Simulation summary

An atomically thin sheet of ScIn₂Se₄ (space group R3̄m) (1 layer) was studied in BEEF-vdW, where its work function equals 4.43 eV.

Within mBEEF, the (010) surface of TiRh (space group Cmcm) (9.3 Å film) is found to have a work function of 4.22 eV.

NbW₆Mo₅ (001) (space group Immm) (6.7 Å film) was studied in LDA, where its work function equals 4.76 eV.

A thin film exposing the (001) face of Ta₁₀Nb (about 7 Å thick ({510} on the underlying cubic axes), with W for the outermost Ta) was studied in HSE06, where its work function equals 3.84 eV.

The (110) surface of HfZr3CN3 (space group P4mm) (9.1 Å film) was studied in HISS, where its work function equals 2.10 eV.

The (0001) surface of Ag4Cu (space group R-3m) (11.4 Å film) was studied in HSE12s, where its work function equals 4.39 eV.

Within PBEsol, the (11-20) surface of Eu2PI (space group R-3m) (8.5 Å film) (remark: doubtful) is found to have a work function of 2.68 eV.

A thin film exposing the (100) face of SrMg₂PtGa (about 9 Å thick, with In for the outermost Ga) was studied in r2SCAN, where its work function equals 3.42 eV.

Within PBEsol, a thin film exposing the (101̄0) face of Ta₂NbP₃ (about 10 Å thick ({11-20} on the underlying hexagonal axes)) is found to have a work function of 4.17 eV.

Cl_Se in a sheet of Pd₂Te₂SeS (1 in 4) was studied in r2SCAN (remark: doubtful), where its work function equals 6.16 eV.

LaY₄Al₂ (101̄1) (space group R3̄m) (13.5 Å film) was studied in r2SCAN+SOC, where its work function equals 3.05 eV.

Within HSE06, La₂Ir₂Pt₂P₃ (100) (space group I4̄m2) (6.1 Å film) is found to have a work function of 4.07 eV.

CaAuZn₃ (100) (space group I4mm) (8.1 Å film) was studied in PBEsol, where its work function equals 3.65 eV.

Ba₂Cd (110) (space group I4/mmm) (8.9 Å film) was studied in HISS, where its work function equals 2.55 eV.

The (100) surface of Sc2In3GaN6 (space group C2/m) (4.8 Å film) was studied in PBEsol (remark: doubtful), where its work function equals 4.01 eV.

A thin film exposing the (100) face of Pd₈CuIn₂ (about 13 Å thick (on the ordered crystal's own axes), with Ga for the outermost In) was studied in r2SCAN, where its work function equals 4.78 eV.

Mg₄Ag₃Sn (112̄0) (space group R3̄m) (4.7 Å film) was studied in HSEsol, where its work function equals 4.00 eV.

Within HSE03, TaAl (101) (space group I4₁/amd) (10.7 Å film) is found to have a work function of 4.30 eV.

MgLaPt (100) (space group P4/nmm) (6.3 Å film) was studied in r2SCAN, where its work function equals 3.24 eV.

Within MS-PBEl, Ta₂Si (100) (space group Pnma) (6.7 Å film) is found to have a work function of 3.50 eV.

Within vdW-DF2, MgHf₅N₆ (010) (space group C2/m) (14.2 Å film) is found to have a work function of 3.36 eV.

Within MS-PBEl, the (110) surface of MgPtAgGa (space group F-43m) (11.1 Å film) is found to have a work function of 4.37 eV.

Within PBEsol, ScMnGe (100) (space group P4/nmm) (9.5 Å film) is found to have a work function of 3.98 eV.

Within HSE06, Sc_W in a sheet of WSe₂ (8.33% Sc) is found to have a work function of 5.16 eV.

Within WC, KVSe₂ (112̄0) (space group P6₃/mmc) (8.7 Å film) (remark: doubtful: the cells may differ in a second way, such as a distortion that only some of them made, so their differences needn't come from the stated change) is found to have a work function of 2.79 eV.

LaIrSn₃ (100) (space group I4mm) (11.9 Å film) was studied in r2SCAN+SOC, where its work function equals 4.04 eV.

A thin film exposing the (100) face of Au₂Ag₃ (about 10 Å thick, with Cu for the outermost Ag) was studied in HSEsol (remark: doubtful), where its work function equals 4.84 eV.

Within HSE12s+SOC, a thin film exposing the (100) face of ZrMo₄ (about 7 Å thick ({210} on the underlying cubic axes), with Nb for the outermost Mo) is found to have a work function of 4.21 eV.

Within r2SCAN+SOC, LaAuZn₂Ge (100) (space group I4mm) (6.3 Å film) (remark: doubtful: the cell's symmetry or starting geometry may have kept it from a lower structure) is found to have a work function of 3.87 eV.

A thin film exposing the (101̄0) face of Y₃NiIn₅ (about 13 Å thick (on the ordered crystal's own axes)) was studied in LDA, where its work function equals 3.86 eV.

A thin film exposing the (001) face of La₂Au₄Ag₃ (about 7 Å thick (on the ordered crystal's own axes), with Cu for the outermost Au) was studied in LDA, where its work function equals 3.70 eV.

Ca₂Ni₂Ge (010) (space group C2/c) (11.0 Å film) was studied in HSE06, where its work function equals 3.28 eV.